* KNaO (space group I-4): r2SCANh formation energy -1.18 eV per atom
* LaEuScZrO6 (space group Pc): r²SCAN (remark: the magnetic order is undecided) magnetic moment 0.70 μB per atom
* Mn2O(AsO4) (space group C2/c): r2SCAN+U density 4.56 g/cm³
* K$_2$LiBaCl$_5$ (space group I4/mcm): PBE magnetic moment 0.00 μB per atom